{"compound": "clean W(110) surface", "system": "reaction Ta(NMe2)5 → Ta(NMe2)4* + NMe2* (Ta(NMe2)5 = pentakis(dimethylamido)tantalum) at a full inhibitor layer of acetic acid (bound by AcOH → C2H3O2* + ½ H2; 7.4 per nm²), less one molecule per cell,, 1.48 nm² surface unit cell", "method": "optB88-vdW//r2SCAN+rVV10", "remark": "not checked against measurements; from a constrained structure, not a true saddle; the inhibitors move aside, over an unknown barrier", "E_TS relative to the separated reactants [eV]": 5.97, "surface reaction barrier starting from the adsorbed state [eV]": 6.76, "TS energy on the inhibited surface relative to that on the uninhibited surface, each at its best site [eV]": 7.91}
{"compound": "Cu native-oxide surrogate, Cu₂O(100) with 5.6 bridging OH per square nanometer", "system": "reaction Hf(NMe2)4 → Hf(NMe2)3* + NMe2* (Hf(NMe2)4 = tetrakis(dimethylamido)hafnium) at a full inhibitor layer of acetic acid (bound by AcOH + OH* → C2H3O2* + H2O; 5.6 per nm²), 1.43 nm² surface unit cell", "method": "HSE06-D3(BJ)//r2SCAN+rVV10", "remark": "not checked against measurements; a surface atom is drawn up, over an unknown barrier; from a constrained structure, not a true saddle; its electronic state is in doubt", "E_TS relative to the separated reactants [eV]": 2.62, "surface reaction barrier starting from the adsorbed state [eV]": 2.94}
{"compound": "clean Ru(0001) surface", "system": "reaction Ru(EtCp)(NC4H4) → Ru(EtCp)* + NC4H4* (Ru(EtCp)(NC4H4) = (ethylcyclopentadienyl)(pyrrolyl)ruthenium) at a full inhibitor layer of bis(dimethylamino)dimethylsilane (bound by SiMe2(NMe2)2 → SiC6H17N2* + ½ H2; 1.9 per nm²), less one molecule per cell,, 1.57 nm² surface unit cell", "method": "optB88-vdW//r2SCAN+rVV10", "remark": "not checked against measurements; an unconfirmed saddle", "E_TS relative to the separated reactants [eV]": -0.20, "surface reaction barrier starting from the adsorbed state [eV]": 1.37, "TS energy on the inhibited surface relative to that on the uninhibited surface, each at its best site [eV]": 2.95}
{"compound": "a-SiO₂ slab with 4.1 surface OH per nm²", "system": "reaction Mo(CO)6 → Mo(CO)5* + CO at a full inhibitor layer of (dimethylamino)trimethylsilane (bound by SiMe3(NMe2) + H* → SiC3H9* + C2H7N; 2.8 per nm²), 1.45 nm² surface unit cell", "method": "rev-vdW-DF2//r2SCAN+rVV10", "remark": "not checked against measurements; one patch of a glass that a learned potential made; the slab has a lower form", "E_TS relative to the separated reactants [eV]": 1.81, "surface reaction barrier starting from the adsorbed state [eV]": 2.27, "TS energy on the inhibited surface relative to that on the uninhibited surface, each at its best site [eV]": 1.29, "E(adsorbed products) − E(separated reactants) [eV]": 1.34, "energy of the separated products relative to the separated reactants [eV]": 1.35}
{"compound": "amorphous Si₃N₄ with surface densities of 4.3 NH₂ and 4.3 NH per nm²", "system": "reaction [C6H5S]* + Mo(CO)6 → [C6H5S]Mo(CO)5* + CO at a full inhibitor layer of benzenethiol (bound by PhSH + NH2* → C6H5S* + NH3; 3.4 per nm²), 1.16 nm² surface unit cell", "method": "optB88-vdW//r2SCAN+rVV10", "remark": "not checked against measurements; an unconfirmed saddle; its edge-sharing tetrahedra may be unusually reactive; one patch of a glass that a learned potential made; the slab has a lower form", "E_TS relative to the separated reactants [eV]": 2.07, "surface reaction barrier starting from the adsorbed state [eV]": 2.65}
{"compound": "Si₃₂C₁₆O₄₈H₃₂ model of organosilicate glass (SiCOH) in which one bridge in four is CH₂", "system": "reaction Si-C + H2O → Si-OH + H-C of one molecule with one Si-C bond, for one 1.87 Å Si–C bond selected for low product energy, attacked Si coordinated by 2 O and 2 C, leaving C by 2 H and 2 Si, at 107°, 111° and 116° to the breaking bond", "method": "rev-vdW-DF2 on r2SCAN+rVV10 geometries", "remark": "barely checked against measurements; the glass is a bond-switching model; probably about 0.2 eV too low, to judge by coupled cluster on molecules", "transition-state energy relative to the gas-phase molecule and pristine glass [eV]": 1.79, "activation energy relative to the molecule's lowest-energy state next to the bond [eV]": 2.28}
{"compound": "a-HfO₂ slab with 6.7 surface OH per nm²", "system": "reaction [C4H9S]* + HfCl4 → Cl* + [C4H9S]HfCl3 at a full inhibitor layer of butanethiol (bound by BuSH + OH* → C4H9S* + H2O; 3.3 per nm²), less one molecule per cell,, 1.19 nm² surface unit cell", "method": "r2SCAN+rVV10", "remark": "not checked against measurements; from a constrained structure, not a true saddle; one patch of a glass that a learned potential made; the constraint may raise the top", "E_TS relative to the separated reactants [eV]": -1.04, "surface reaction barrier starting from the adsorbed state [eV]": 0.67}
{"compound": "bare Co(0001)", "system": "reaction Ru(tmm)(CO)3 → Ru(tmm)(CO)2* + CO* (Ru(tmm)(CO)3 = tricarbonyl(trimethylenemethane)ruthenium) at a full inhibitor layer of ethanol (bound by EtOH → C2H5O* + ½ H2; 5.4 per nm²), less one molecule per cell,, 1.47 nm² cell", "method": "optB88-vdW//r2SCAN+rVV10", "remark": "not checked against measurements; from a constrained structure, not a true saddle; the reference layer relaxed to a lower form; the top may be a constrained point on the way into the layer", "E_TS relative to the separated reactants [eV]": 0.64, "TS energy on the inhibited surface relative to that on the uninhibited surface, each at its best site [eV]": 2.87}
{"compound": "a-Ta₂O₅ slab with 4.7 surface OH per nm²", "system": "reaction O-[C4H12NSi]* + HfCl4 → O-HfCl3* + [C4H12NSi]Cl at a full inhibitor layer of bis(dimethylamino)dimethylsilane (bound by SiMe2(NMe2)2 + H* → SiC4H12N* + C2H7N; 3.1 per nm²), 1.27 nm² surface unit cell", "method": "HSE06-D3(BJ)//r2SCAN+rVV10", "remark": "not checked against measurements; one patch of a glass that a learned potential made; the slab has a lower form", "E_TS relative to the separated reactants [eV]": 1.20, "surface reaction barrier starting from the adsorbed state [eV]": 1.73, "E(adsorbed products) − E(separated reactants) [eV]": -0.09, "energy of the separated products relative to the separated reactants [eV]": -0.04}
{"compound": "model native oxide of W: a-WO₃, 4.1 OH nm⁻²", "system": "reaction O-[C3H9Si]* + HfCl4 → O-HfCl3* + [C3H9Si]Cl at a full inhibitor layer of (dimethylamino)trimethylsilane (bound by SiMe3(NMe2) + H* → SiC3H9* + C2H7N; 2.7 per nm²), less one molecule per cell,, 1.46 nm² surface unit cell", "method": "r2SCAN+rVV10", "remark": "not checked against measurements; one patch of a glass that a learned potential made", "E_TS relative to the separated reactants [eV]": 0.90, "surface reaction barrier starting from the adsorbed state [eV]": 2.06, "E(adsorbed products) − E(separated reactants) [eV]": -0.86, "energy of the separated products relative to the separated reactants [eV]": -0.31}
{"compound": "clean Mo(110) surface", "system": "reaction MoCl5 → MoCl4* + Cl* at a full inhibitor layer of 1-octanethiol (bound by OctSH → C8H17S* + ½ H2; 5.9 per nm²), less one molecule per cell,, 1.54 nm² surface unit cell", "method": "optB88-vdW//r2SCAN+rVV10", "remark": "not checked against measurements; the inhibitors move aside, over an unknown barrier; the reference layer relaxed to a lower form; the top may be a constrained point on the way into the layer", "E_TS relative to the separated reactants [eV]": -0.43}
{"compound": "θ-TaN(0001), with a full layer of NH in the places of the next N", "system": "reaction N-H* + HfCl4 → N-HfCl3* + HCl (first ligand exchange), surface cell area 0.89 nm²", "method": "r2SCAN+rVV10", "remark": "this method missed its lab check on barriers", "E_TS relative to separated reactants [eV]": -1.14}
{"compound": "clean TiN(100) surface", "system": "reaction Ru(EtCp)2 → C14H17Ru* + H* (by C-H scission, on the surface's metal atoms; Ru(EtCp)2 = bis(ethylcyclopentadienyl)ruthenium) at a full inhibitor layer of methanethiol (bound by MeSH → CH3S* + ½ H2; 6.2 per nm²), less one molecule per cell,, 1.78 nm² surface unit cell", "method": "optB88-vdW//r2SCAN+rVV10", "remark": "not checked against measurements; a higher saddle may lie on the way", "E_TS relative to the separated reactants [eV]": 1.85, "surface reaction barrier starting from the adsorbed state [eV]": 2.69, "TS energy on the inhibited surface relative to that on the uninhibited surface, each at its best site [eV]": 1.64}
{"compound": "clean Si(001)-2×1 with rebonded SB steps", "system": "reaction Ge2H6(g) → Ge2H5* + H* (dissociative adsorption) at two neighbouring rebonded atoms at a step's foot (bare Si and bare Si), 4.73 nm² cell", "method": "rev-vdW-DF2//r2SCAN+rVV10", "remark": "r2SCAN+rVV10 missed its lab check on barriers; the steps were kept buckled, though a level form with spins is lower in some methods", "E_TS relative to separated reactants [eV]": -0.61}
{"compound": "a-TiO₂ slab with 4.1 surface OH per nm²", "system": "reaction [C5H5N]H* + Hf(NMe2)4 → [C5H5N]Hf(NMe2)3* + HNMe2 (Hf(NMe2)4 = tetrakis(dimethylamido)hafnium) at a full inhibitor layer of pyridine (bound by pyridine + H* → C5H6N*; 1.4 per nm²), 1.46 nm² surface unit cell", "method": "rev-vdW-DF2//r2SCAN+rVV10", "remark": "not checked against measurements; a lower path may exist; one patch of a glass that a learned potential made; the reference layer relaxed to a lower form; the top may be a constrained point on the way into the layer", "E_TS relative to the separated reactants [eV]": -0.47}
{"compound": "clean Cu(111) surface", "system": "reaction [C8H17S]* + Ru(EtCp)2 → EtCp* + [C8H17S]Ru(EtCp) (Ru(EtCp)2 = bis(ethylcyclopentadienyl)ruthenium) at a full inhibitor layer of 1-octanethiol (bound by OctSH → C8H17S* + ½ H2; 6.1 per nm²), 1.48 nm² surface unit cell", "method": "optB88-vdW//r2SCAN+rVV10", "remark": "not checked against measurements; an inhibitor lifts off the surface, over an unknown barrier; from a constrained structure, not a true saddle", "E_TS relative to the separated reactants [eV]": 8.21, "surface reaction barrier starting from the adsorbed state [eV]": 8.87}
{"compound": "a-Al₂O₃ slab with 7.2 surface OH per nm²", "system": "reaction O-[C3H9Si]* + AlMe2(OiPr) → O-AlMe(OiPr)* + [C3H9Si]Me (AlMe2(OiPr) = isopropoxodimethylaluminium) at a full inhibitor layer of (dimethylamino)trimethylsilane (bound by SiMe3(NMe2) + H* → SiC3H9* + C2H7N; 2.7 per nm²), less one molecule per cell,, 1.11 nm² surface unit cell", "method": "ωB97M-V//r2SCAN+rVV10", "remark": "not checked against measurements; a higher saddle may lie on the way; one patch of a glass that a learned potential made; the slab has a lower form", "E_TS relative to the separated reactants [eV]": -0.47, "surface reaction barrier starting from the adsorbed state [eV]": 1.97}
{"compound": "Ge(100)-(2×1) with two H per dimer, one on each dimer atom", "system": "reaction Ge-H* + BuSH → Ge-SBu* + H2 (BuSH = butanethiol), 1.28 nm² surface unit cell", "method": "ωB97M-V//r2SCAN+rVV10 with a CCSD(T) cluster correction", "remark": "r2SCAN+rVV10 missed its lab check on barriers", "E_TS relative to the separated reactants [eV]": 1.71}
{"compound": "hydrogenated amorphous silicon nitride (SiN:H) with 20% H (modelled as Si44N62H26)", "system": "reaction Si-H + CH3OH → Si-OCH3 + H2 of one molecule with one Si-H bond, at one 1.48 Å bond picked as typical, with the attacked Si bonded to 1 H and 3 N, and the leaving H to 1 Si", "method": "r2SCAN on r2SCAN+rVV10 geometries", "remark": "barely checked against measurements; the glass is a bond-switching model; probably about 0.2 eV too low, to judge by coupled cluster on molecules", "transition-state energy relative to the gas-phase molecule and pristine glass [eV]": 2.49, "activation energy relative to the molecule's lowest-energy state next to the bond [eV]": 2.04}
{"compound": "hydroxylated ZrO₂(1̄11) in the monoclinic phase, with 4.5 bridging OH/nm²", "system": "reaction O-H* + Ru(EtCp)2 → O-Ru(EtCp)* + EtCpH (Ru(EtCp)2 = bis(ethylcyclopentadienyl)ruthenium) at a full inhibitor layer of butanal (bound by butanal + H* → C4H9O*; 3.0 per nm²), 1.33 nm² surface unit cell", "method": "optB88-vdW//r2SCAN+rVV10", "remark": "not checked against measurements; from a constrained structure, not a true saddle", "E_TS relative to the separated reactants [eV]": 2.78, "surface reaction barrier starting from the adsorbed state [eV]": 3.66, "TS energy on the inhibited surface relative to that on the uninhibited surface, each at its best site [eV]": 2.24}
{"compound": "OH-covered wurtzite ZnO(0001) with 5.6 bridging OH groups per nm²", "system": "reaction O-H* + WF6 → O-WF5* + HF (first ligand exchange), surface cell area 1.08 nm²", "method": "HSE06-D3(BJ)//r2SCAN+rVV10", "remark": "r2SCAN+rVV10 missed its lab check on barriers; a higher saddle may lie on the way; the polar slab has an unscreened field", "E_TS relative to separated reactants [eV]": -1.33, "ΔE‡_rev (adsorbed products) [eV]": 1.23}